Calculated properties

Crystal  Case  Method  Remark  Result
Pt(111)/wz-AlN(0001)/Pt(111) heterostructure under short-circuit conditions  8 cation planes thick, fcc Pt strained to fit the film, abrupt single-domain model, with 1/3 H added for each outermost cation at its top interface, polarized toward the top interface, planes counted from the interface that the polarization points away from  r2SCAN+rVV10  not checked against measurements; an electrode reconstructed  layer-averaged cation Bader charge (cation layer 7) 2.39 e; layer-averaged cation Bader charge (cation layer 8) 2.35 e
ferroelectric t-PbTiO3(001) (P4mm) between (001)-oriented platinum plates with no voltage across them  N = 17 cation planes, PbO-terminated, fcc Pt with the film's in-plane lattice constant, sharp-interface single-domain model, Ba on all terminal cation sites of the top interface, upward polarization, plane numbering starting at the bottom interface  r2SCAN+rVV10  not checked against measurements  layer-averaged cation Bader charge (cation layer 7) 1.43 e; layer-averaged cation Bader charge (cation layer 8) 2.30 e; layer-averaged cation Bader charge (cation layer 9) 1.43 e; layer-averaged cation Bader charge (cation layer 10) 2.30 e; layer-averaged cation Bader charge (cation layer 11) 1.43 e; layer-averaged cation Bader charge (cation layer 12) 2.30 e
wurtzite AlN(0001) film sandwiched between O-terminated RuO2(101) electrodes under short-circuit conditions  8 cation planes thick, rutile RuO2 strained to fit the film, single domain, polarized from bottom to top, with one N vacancy in the outermost layer at the bottom interface, one per 50 Å², neutral cell, planes counted from the interface that the polarization points away from  r2SCAN+rVV10  not checked against measurements; an electrode reconstructed; the defect may be spread over several sites  layer-averaged cation Bader charge (cation layer 7) 2.40 e; layer-averaged cation Bader charge (cation layer 8) 2.38 e
wurtzite ZnO(0001) film sandwiched between Hf-terminated HfN(111) electrodes under short-circuit conditions  8 cation planes thick, rock-salt HfN strained to fit the film, single domain, planes counted from the interface that the polarization points away from  r2SCAN+rVV10  not checked against measurements; an interface reacted  layer-averaged cation Bader charge (cation layer 7) 0.93 e; layer-averaged cation Bader charge (cation layer 8) 0.26 e
a shorted capacitor of wurtzite Al0.67Sc0.33N (0001) between Ta-ended TaN(111) electrodes  8 cation planes thick, ordered alloy with zigzag chains of the rarer cation, rock-salt TaN strained to fit the film, abrupt single-domain model, polarized from bottom to top, with one N vacancy in the outermost layer at the top interface, one per 55 Å², neutral cell, planes counted from the interface that the polarization points away from  r2SCAN+rVV10  not checked against measurements; the electrode is strained by up to 5.4%; an electrode reconstructed  layer-averaged cation Bader charge (cation layer 7) 2.09 e; layer-averaged cation Bader charge (cation layer 8) 1.49 e
a shorted capacitor of wurtzite Al0.67Sc0.33N (0001) between Ti-ended TiN(111) electrodes  8 cation planes thick, ordered alloy with zigzag chains of the rarer cation, rock-salt TiN strained to fit the film, abrupt single-domain model, polarized from bottom to top, with one N vacancy in the layer of cation plane 6 from the bottom, one per 55 Å², neutral cell, planes counted from the interface that the polarization points away from  r2SCAN+rVV10  not checked against measurements; the electrode is strained by up to 5.6%  layer-averaged cation Bader charge (cation layer 7) 2.22 e; layer-averaged cation Bader charge (cation layer 8) 1.69 e
MFM capacitor at V = 0 (film: Pca21 Hf0.5Zr0.5O2 (001), both electrodes: W (110))  8 cation planes thick, ordered alloy, bcc W strained to fit the film, abrupt single-domain model, polarization counted from cubic fluorite, with Sc in place of all the outermost cations and 1/2 O removed for each outermost cation at its top interface, polarized away from the top interface, planes counted from the interface that the polarization points away from  r2SCAN+rVV10  not checked against measurements  layer-averaged cation Bader charge (cation layer 7) 2.67 e; layer-averaged cation Bader charge (cation layer 8) 2.31 e
a shorted capacitor of polar (Pca21) Hf0.5Zr0.5O2 (001) between Cu(111) electrodes  8 cation planes thick, ordered alloy, fcc Cu strained to fit the film, abrupt single-domain model, polarization counted from cubic fluorite, polarized from bottom to top, with one O moved from the film's outermost layer into the electrode at the bottom interface, one per 79 Å², neutral cell, planes counted from the interface that the polarization points away from  r2SCAN+rVV10  not checked against measurements; the moved atom left the layer that it was put in  layer-averaged cation Bader charge (cation layer 7) 2.67 e; layer-averaged cation Bader charge (cation layer 8) 2.49 e
short-circuited capacitor of tetragonal P4mm BaTiO3 (001) between a SrO-terminated SrRuO3(001) bottom electrode and a Pd(001) top electrode  17 cation layers ending in TiO2, cubic perovskite SrRuO3 and fcc Pd coherently strained to the film, ideal abrupt interfaces, single-domain, P ↓, layers numbered downward from the top  r2SCAN+rVV10  not checked against measurements  layer-averaged cation Bader charge (cation layer 7) 2.29 e; layer-averaged cation Bader charge (cation layer 8) 1.56 e; layer-averaged cation Bader charge (cation layer 9) 2.29 e; layer-averaged cation Bader charge (cation layer 10) 1.56 e; layer-averaged cation Bader charge (cation layer 11) 2.29 e; layer-averaged cation Bader charge (cation layer 12) 1.56 e